Simulation summary

- Ti2SiGe3 (space group P2/c), (001) surface, 8.7 Å film: PBE DOS near EF (about ±0.2 eV) 0.746 states/eV per atom
- L11 PtCu (space group R-3m), (10-10)-oriented surface, 4.7 Å film: PBE DOS near EF (about ±0.2 eV) 0.935 states/eV per atom
- LiAg (space group I41/amd): PBE DOS near EF (about ±0.2 eV) 0.332 states/eV per atom, Fermi velocity averaged over the Fermi surface 8.574 10⁵ m/s
- TaW2 (space group Fmmm), (001) surface, 6.8 Å film: PW91 DOS near EF (about ±0.2 eV) 0.934 states/eV per atom
- Si, film, in (001) orientation,, about 10 Å thick: optB88-vdW (remark: doubtful) DOS near EF (about ±0.2 eV) 0.383 states/eV per atom
- AgCuS2 (space group P21/c), (010) surface, 9.3 Å film: PBEsol+D3(BJ) DOS near EF (about ±0.2 eV) 0.661 states/eV per atom
- PdNiSi₂ (space group Pmn2₁), (100)-oriented surface, 5.1 Å film: PBEsol (remark: doubtful) DOS near EF (about ±0.2 eV) 0.378 states/eV per atom
- ordered Zr₀.₅Ti₀.₅N (space group Pmmn): r²SCAN DOS near EF (about ±0.2 eV) 0.367 states/eV per atom
- FeB-type LaSi (space group Pnma): r²SCAN DOS near EF (about ±0.2 eV) 0.795 states/eV per atom
- B2 NiAl, (110)-oriented surface, 12.3 Å film: optB88-vdW DOS near EF (about ±0.2 eV) 0.480 states/eV per atom
- TaPtAs₂Br₂ (space group Pm): LDA DOS near EF (about ±0.2 eV) 0.367 states/eV per atom
- rutile VO₂: RPBE DOS near EF (about ±0.2 eV) 0.533 states/eV per atom, spin polarization P close to the Fermi level 99.90 %, largest single-site spin moment (m_max) 1.067 μ_B